Computed values

When GeSiCSn (R3m) ([1-100], [11-20] shear strain component = +4.5%) is calculated with DFT (PBEsol), the density of states N(E) averaged over approximately EF ± 0.2 eV is 0.066 states/eV per atom, the strain energy per atom is 7.781 meV/atom and the τ is 2.967 GPa.
When Hf3C2 (P63/mmc) (at a pressure of 1.5 GPa) is calculated with r2SCAN meta-GGA, the density of states N(E) averaged over approximately EF ± 0.2 eV is 0.247 states/eV per atom.
When Al3Cu2Rh (Fmm2) (at a pressure of 2.5 GPa) is calculated with r2SCAN meta-GGA, the density of states N(E) averaged over approximately EF ± 0.2 eV is 0.342 states/eV per atom.
We ran DFT (PBE) on FeSe (iron monoselenide) (P63/mmc) and found that its density of states N(E) averaged over approximately EF ± 0.2 eV is 1.005 states/eV per atom, its Fermi-surface average of vF is 2.992 10⁵ m/s, its spin polarization near EF is -34.46 % and its largest local spin magnetic moment μ_spin is 2.150 Bohr magnetons.
We ran RPBE on MgCAg3 (Pm-3m) and found that its density of states N(E) averaged over approximately EF ± 0.2 eV is 0.201 states/eV per atom.
When delta-hafnium(III) nitride is calculated with r2SCAN meta-GGA, the density of states N(E) averaged over approximately EF ± 0.2 eV is 0.298 states/eV per atom.
We ran r2SCAN meta-GGA on MnTiCa2O6 (P4/mmm) (remark: not the ground state; doubtful) and found that its density of states N(E) averaged over approximately EF ± 0.2 eV is 0.022 states/eV per atom and its spin polarization near EF is -17.66 %.
We ran DFT (PBE) on Cu3Co3MnNb (P-4m2) (remark: doubtful) and found that its density of states N(E) averaged over approximately EF ± 0.2 eV is 0.467 states/eV per atom and its spin polarization near EF is -35.30 %.
We ran DFT (PBE) on TaVRe (Imma) and found that its density of states N(E) averaged over approximately EF ± 0.2 eV is 0.882 states/eV per atom.
We ran TPSS on TaW2Mo2 (C2/m) and found that its density of states N(E) averaged over approximately EF ± 0.2 eV is 0.438 states/eV per atom.
We ran r2SCAN meta-GGA on PrAu2Cd (Fm-3m) (+2.25% biaxial strain in the (001) plane, other dimensions held) (remark: not the ground state; doubtful: the cells may be in different spin or electronic states, so their differences needn't come from the stated change) and found that its density of states N(E) averaged over approximately EF ± 0.2 eV is 1.779 states/eV per atom, its Fermi-surface average of vF is 2.043 10⁵ m/s, its spin polarization near EF is 67.38 % and its largest local spin magnetic moment μ_spin is 2.060 Bohr magnetons.
When Co2NiSi6 (Immm) is calculated with SCAN, the density of states N(E) averaged over approximately EF ± 0.2 eV is 0.195 states/eV per atom.
We ran DFT (PBE) on ZnNd2O4 (I4/mmm) (remark: doubtful) and found that its density of states N(E) averaged over approximately EF ± 0.2 eV is 0.256 states/eV per atom and its spin polarization near EF is 81.68 %.
When PdNiLi4As4 (C2/m) (-1% (001) biaxial strain) is calculated with DFT (PBE), the density of states N(E) averaged over approximately EF ± 0.2 eV is 0.192 states/eV per atom.
We ran PBEsol+SOC on a sheet of Pt3Te2 (-1% biaxial strain in its plane) (remark: doubtful) and found that its density of states N(E) averaged over approximately EF ± 0.2 eV is 0.374 states/eV per atom.
When HfTi2BaO6 (R32) (at a pressure of 6 GPa) is calculated with r2SCAN meta-GGA, the density of states N(E) averaged over approximately EF ± 0.2 eV is 0.302 states/eV per atom, the spin polarization near EF is 74.28 % and the largest local spin magnetic moment μ_spin is 0.748 Bohr magnetons.